Calculated properties

Compound, Symmetry, Case, experiment, Functional, Remark, Result
NiPd6Co2, Fmmm, "(100) face, 7.6 Å thick film", -, GGA-PBEsol, -, mean density of states in a window of roughly ±0.2 eV centred on EF 1.357 states/eV per atom; electron spin polarization in an energy window around EF -72.69 %; maximum spin magnetic moment on a single atom 2.177 Bohr magnetons
NbHf2Sb, P4/mmm, -, -, r2SCAN+SOC, -, mean density of states in a window of roughly ±0.4 eV centred on EF 0.629 states/eV per atom
InAl4P2Sb3, Cm, -, -, PET-MAD-S 1.6+D3(BJ) (machine-learned potential), -, average volume per atom 25.9 Å³ per atom
"Fe3O4 (iron(II,III) oxide)", I41/amd, -, "Fe3O4 (Fd-3m): ordered moment = 3.82 μB (for Fe, A site, polarized neutron diffraction)", HSE06, -, mean density of states in a window of roughly ±0.4 eV centred on EF 0.136 states/eV per atom; electron spin polarization in an energy window around EF -100 %; maximum spin magnetic moment on a single atom 4.015 Bohr magnetons
Pb6S5Se, P-3m1, "I_{S} defect (site 2 of 3), sublattice concentration 1/15", -, HSE06, -, theoretical max. energy gap near EF 0.815 eV; theoretical gap between the highest occupied and lowest unoccupied levels 0.000 eV
Mo2NbTa2S10, P1, "N_{S} defect (site 5 of 10), sublattice concentration 1/20", -, rev-vdW-DF2, doubtful: it includes the strain energy of another functional's geometry, ΔE_sub 1.42 eV
Al5Co2, P63/mmc, -, -, HISS, -, mean density of states in a window of roughly ±0.4 eV centred on EF 0.126 states/eV per atom
Ir4Sr2GeSb3, P-4m2, -, -, r2SCAN+SOC, "doubtful: the average over energy may be far from the value at the Fermi level itself, and can even change the other way", mean density of states in a window of roughly ±0.4 eV centred on EF 0.497 states/eV per atom